DFT results

When an atomically thin sheet of CrPS4 (space group C2/m, no. 12) (2-layer slab) is calculated with LDA, the mean electron mass is 1.10 electron masses. When a (010) slab of ordered NiGe0.5Si0.5 (space group Pmn2_1, no. 31) (d_slab = 5.3 Å) is calculated with GGA-PBE, the mean distance to the nearest neighbour is 2.355 Å, the distance between the film's outermost nuclei is 4.594 Å and the shortest distance between two atoms is 2.295 Å.